Simulation summary

Compound & Case & Theory & Remark & log10 k$_∞$ (s⁻¹), upper bound, 200 °C & log10 k$_∞$ (s⁻¹), upper bound, 300 °C & log10 k$_∞$ (s⁻¹), upper bound, 400 °C \\
\hline
gas-phase reaction GaMe2(SiMe3) → GaMe2 + SiMe3 & - & a collision-limit estimate on PBE0-D3(BJ) & not checked against measurements & -12.4 & -7.1 & -3.4 \\
gas-phase reaction [Re(CO)5]2 → 2 Re(CO)5 & - & a collision-limit estimate on CCSD(T)//PBE0-D3(BJ) & not checked against measurements; the dimer is a loose pair & -7.8 & -2.8 & 0.8 \\
gas-phase reaction YCl3(NCMe) → YCl3 + MeCN & NCMe: acetonitrile & a collision-limit estimate on r2SCAN-D4//PBE0-D3(BJ) & not checked against measurements & 2.3 & 4.8 & 6.6 \\
the gas-phase reaction Ca(mmp)2 → Ca(mmp) + mmp & mmp: 1-methoxy-2-methyl-2-propoxo & a collision-limit estimate on CCSD(T)//PBE0-D3(BJ) & not checked against measurements & -32.2 & -22.9 & -16.4 \\
gas-phase reaction Sn(OiPr)2 → Sn(OiPr) + OiPr & - & a collision-limit estimate on ωB97M-V//PBE0-D3(BJ) & not checked against measurements & -18.8 & -12.0 & -7.3 \\
gas-phase reaction WOCl4(NH3) → WOCl4 + NH3 & - & a collision-limit estimate on ωB97M-V//PBE0-D3(BJ) & not checked against measurements & 6.2 & 8.0 & 9.2 \\
gas-phase reaction Mg(CF3)Cl → MgCl + CF3 & - & a collision-limit estimate on ωB97M(2)//PBE0-D3(BJ) & not checked against measurements & -11.1 & -6.0 & -2.5 \\
gas-phase reaction Zr(iBu)Cl3 → ZrCl3 + iBu & - & a collision-limit estimate on PBE0-D3(BJ) & not checked against measurements & -10.8 & -5.4 & -1.7 \\
gas-phase reaction Si(OMe)3(OSiH3) → Si(OMe)3 + OSiH3 & - & a collision-limit estimate on CCSD(T)//PBE0-D3(BJ) & not checked against measurements & -47.5 & -35.8 & -27.6 \\
gas-phase reaction Mn(CO)4 → Mn(CO)3 + CO & - & a collision-limit estimate on ωB97M(2)//PBE0-D3(BJ) & not checked against measurements; the functionals disagree widely; far from the other functionals; a ground state's spin is unsure & -3.1 & 0.8 & 3.5 \\
gas-phase reaction In(hmds)3 → In(hmds)2 + hmds & hmds: bis(trimethylsilyl)amido & a collision-limit estimate on ωB97M-V//PBE0-D3(BJ) & not checked against measurements & -15.6 & -8.7 & -3.9 \\
the gas-phase reaction [InH2F]2 → 2 InH2F & - & a collision-limit estimate on ωB97M-V//PBE0-D3(BJ) & not checked against measurements & -3.1 & 0.6 & 3.1 \\